DFT results

r2SCAN+rVV10 shifted to the HSE06 gap predicts that C16H18FN (space group C2) has a refractive index at 44° from [001] at a wavelength of 589 nm of 1.74, a principal refractive index at 589 nm (35° from a) of 1.76 and a refractive index at 589 nm for light polarized along b of 2.06. r2SCAN+U shifted to the HSE06 gap predicts that CuNiF4 (space group P21/c) has a refractive index at 10° from [001] at a wavelength of 589 nm of 1.55, a refractive index at 589 nm for light polarized along b of 1.57 and a principal refractive index at 589 nm (10° from a) of 1.58. r2SCAN+rVV10 shifted to the HSE06 gap gives GaCrTe3 (space group P21/m) a refractive index at 26° from [001] at a wavelength of 589 nm of 3.46, a refractive index at 589 nm for light polarized along b of 3.70 and a principal refractive index at 589 nm (33° from a) of 4.70. r2SCAN+rVV10 shifted to the HSE06 gap gives Tl2MnGeSe4 (space group I-42m) a refractive index at 589 nm (E ⊥ c) of 3.46 and a nc(589 nm) of 3.61. r2SCAN shifted to the HSE06 gap predicts that La3FeSiS7 (space group P63) has a refractive index at 589 nm (E ⊥ c) of 2.95 and a nc(589 nm) of 3.02. r2SCAN shifted to the HSE06 gap predicts that K4AtO5 (space group I4) has a refractive index at 589 nm (E ⊥ c) of 2.00 and a nc(589 nm) of 1.63. r2SCAN shifted to the HSE06 gap predicts that BiV3O9 (space group C2221) has an index of refraction along a at a wavelength of 589 nm of 2.24, a refractive index at 589 nm for light polarized along b of 2.24 and a nc(589 nm) of 2.15. r2SCAN+rVV10 shifted to the HSE06 gap gives Tl2SiS3 (space group P-1) a principal refractive index at 589 nm (19° from a) of 2.67, a n (λ = 589 nm, E at 28° to b) of 2.70 and a refractive index at 26° from [001] at a wavelength of 589 nm of 2.88. r2SCAN shifted to the HSE06 gap + spin-orbit coupling gives Bi4V2O11 (space group P1) a refractive index at 20° from [001] at a wavelength of 589 nm of 2.22, a refractive index at 589 nm nearly normal to the ac plane of 2.24 and a principal refractive index at 589 nm (34° from a) of 2.32. r2SCAN+rVV10 shifted to the HSE06 gap predicts that LaZnInSe3 (space group P21/m) has a refractive index at 48° from [001] at a wavelength of 589 nm of 3.12, a refractive index at 589 nm for light polarized along b of 3.14 and a principal refractive index at 589 nm (39° from a) of 3.34. r2SCAN shifted to the HSE06 gap gives Na3As (space group P63cm) a refractive index at 589 nm (E ⊥ c) of 3.04 and a nc(589 nm) of 3.22. r2SCAN+rVV10 shifted to the HSE06 gap predicts that KLiCeS3 (space group P21/m) has a principal refractive index at 589 nm (30° from a) of 2.22, a refractive index at 589 nm for light polarized along b of 2.61 and a refractive index at 44° from [001] at a wavelength of 589 nm of 2.63.